Simulation summary

With r2SCAN, we obtain for S1 Sc2 (P4/nmm, No. 129) a room-temperature resistivity of 64.9 uOhm cm.

Calculations on As3 B4 Ga1 Sb2 (R3m, No. 160) with PBEsol yield a ΔEf of 0.21 eV per atom.

Calculations on Br4 Cl1 I1 In4 Rb2 (Cmmm, No. 65) with LDA yield a ΔEf of -1.13 eV per atom.

Calculations on La3 O1 Sn1 (Pm-3m, No. 221) ((001) in-plane biaxial strain of +1.6%) with r2SCAN yield a lowest q = 0 optical phonon frequency ν_opt (minus sign if imaginary) of 89.29 cm-1.

With r2SCAN, we obtain for NiTe (Cmcm) a room-temperature resistivity of 15.9 uOhm cm.

With r2SCAN+SOC, we obtain for Ir5 Ta3 (Amm2, No. 38) a density of electronic states g(E) within roughly 0.2 eV on either side of the Fermi level of 0.501 states/eV per atom.

With r2SCANh, we obtain for Bi2 O6 Sr1 Zr1 (R3, No. 146) (P = 4 GPa) a computed VBM–CBM gap of 4.13 eV.

With r2SCAN, we obtain for As1 Cs1 P2 Zn4 (P4/mmm, No. 123) an electron effective mass m* of 0.22 m0.

With rev-vdW-DF2, we obtain for Mg5 Pd1 Zn1 (P4/mmm, No. 123) a mean atomic volume of 20.8 A^3/atom.

With GW (G₀W₀@PBEsol), we obtain for Cd1 Mg3 S4 (Cmmm, No. 65) a computed VBM–CBM gap of 2.78 eV.

With HSE06, we obtain for Cu4 Li1 Na3 S4 (C2/m, No. 12) a computed VBM–CBM gap of 1.58 eV.

Calculations on Al1 As2 Ga5 P4 (P3m1, No. 156) (uniaxially strained by +2% along [11-20]) with WC yield a strain-induced change in total energy of 2.903 meV atom⁻¹ and a stress along the uniaxial loading direction (positive for tension) of 2.154 GPa.